DFT results

Task: estimate the PBE+D3 result for a sheet of BiSbSTe2 (space group R3m) (2 layers).
Answer: calculated band-gap energy 0.55 eV

Task: estimate the LDA result for MnZnS2 (space group P3m1) (remark: not the ground state).
Answer: calculated band-gap energy 0.52 eV